Task: estimate the harmonic transition-state theory on optB88-vdW//rev-vdW-DF2 result for the elementary step SiH3F* → SiH3* + F* on the Ru/Si-terminated (110) surface of RuSi in the CsCl structure type (remark: the same calculation in rev-vdW-DF2 missed its lab check on barriers; it probably has a faster way to split).
Answer: log10 of the forward rate constant in s⁻¹ (200 °C) 2.4, log10 of the forward rate constant in s⁻¹ (300 °C) 4.2, log10 of the forward rate constant in s⁻¹ (400 °C) 5.5, log10 of the backward rate constant in s⁻¹ (300 °C, per site at unit coverages) 7.8 and log10 of the reaction probability per collision from the gas (300 °C) -0.1

Q: What does DFT-HSE06 give for a H interstitial defect in cubic yttrium oxide [Ia-3] (charge 0, spin 1/2, about C3 symmetry, nucleus: Y with 6 O at 2.25 to 2.33 Å, 4.2 Å from the atom with the most spin, mean of 3 alike) (remark: this charge is never the stable one; the isotropic part lacks core polarization)?
A: The principal ⁸⁹Y hyperfine value (smallest in size) is -0.19 MHz, the principal ⁸⁹Y hyperfine value (middle in size) is -0.22 MHz and the principal ⁸⁹Y hyperfine value (largest in size) is -0.57 MHz.